Ge(111), with one H on each top Ge atom, reaction Ge-H* + AlMe3 → Ge-AlMe2* + CH4 (ligand exchange on a hydrogen-ended surface), 1.25 nm² cell; transition-state theory on r²SCAN+rVV10 (remark: not checked against measurements); log10 of the rate of crossing the barrier in s⁻¹ (from the gas at 1 Torr, per free site, 100 °C): -5.7; log10 of the rate of crossing the barrier in s⁻¹ (from the gas at 1 Torr, per free site, 200 °C): -4.5; log10 of the rate of crossing the barrier in s⁻¹ (from the gas at 1 Torr, per free site, 300 °C): -3.7; log10 of the rate of crossing the barrier in s⁻¹ (from the gas at 1 Torr, per free site, 400 °C): -3.1; log10 of the rate constant of crossing the barrier in s⁻¹ (from the adsorbed state, 100 °C): 0.8; log10 of the rate constant of crossing the barrier in s⁻¹ (from the adsorbed state, 200 °C): 3.1
otherwise H-passivated Si(001)-2×1 surface with rebonded SB steps, reaction SiH3CH3(g) → SiH3* + CH3* (dissociative adsorption) at the two atoms of the upper terrace's last dimer (bare Si and bare Si), 4.73 nm² cell; transition-state theory on HSE06-D3(BJ)//r²SCAN+rVV10 with a CCSD(T) cluster correction (remark: r2SCAN+rVV10 missed its lab check on barriers; a bare dimer is flat rather than buckled in some state); log10 of the rate of crossing the barrier in s⁻¹ (from the gas at 1 Torr, per free site, 400 °C): -7.6; log10 of the rate of crossing the barrier in s⁻¹ (from the gas at 1 Torr, per free site, 600 °C): -5.4; log10 of the rate of crossing the barrier in s⁻¹ (from the gas at 1 Torr, per free site, 800 °C): -4.0; log10 of the rate of crossing the barrier in s⁻¹ (from the gas at 1 Torr, per free site, 1000 °C): -3.0; log10 of the rate constant of crossing the barrier in s⁻¹ (from the adsorbed state, 400 °C): 1.8
α-cristobalite SiO<sub>2</sub>(101) with a single-silanol surface concentration of 4.9 × 10¹⁴ cm⁻², reaction O-SiHMe(OEt)* + H2O → O-SiHMe(OH)* + EtOH (co-reactant's ligand exchange; following O-H* + SiHMe(OEt)2 → O-SiHMe(OEt)* + EtOH; the grafted Si is bonded to one O of the surface), 1.63 nm² cell; transition-state theory on RPBE//r²SCAN+rVV10 (remark: r2SCAN+rVV10 missed its lab check on barriers; a higher saddle may lie on the way); log10 of the rate of crossing the barrier in s⁻¹ (from the gas at 1 Torr, per free site, 100 °C): -13.1; log10 of the rate of crossing the barrier in s⁻¹ (from the gas at 1 Torr, per free site, 200 °C): -10.3; log10 of the rate of crossing the barrier in s⁻¹ (from the gas at 1 Torr, per free site, 300 °C): -8.5; log10 of the rate of crossing the barrier in s⁻¹ (from the gas at 1 Torr, per free site, 400 °C): -7.2; log10 of the rate constant of crossing the barrier in s⁻¹ (from the adsorbed state, 100 °C): -5.6; log10 of the rate constant of crossing the barrier in s⁻¹ (from the adsorbed state, 200 °C): -2.0